Simulation summary

cubic Pt$_6$Mg$_2$B (space group Fm$\bar{3}$m); DFT-r2SCAN; intrinsic resistivity at 300 K: 19.8 μΩ-cm
Pt2CuAl (space group I4/mmm); DFT-PBEsol; intrinsic resistivity at 300 K: 4.2 μΩ-cm
Ir3Ru (space group Pm-3m); DFT-r2SCAN; intrinsic resistivity at 300 K: 5.6 μΩ-cm
Lu4O (space group Pm-3m); DFT-PBEsol; intrinsic resistivity at 300 K: 51.0 μΩ-cm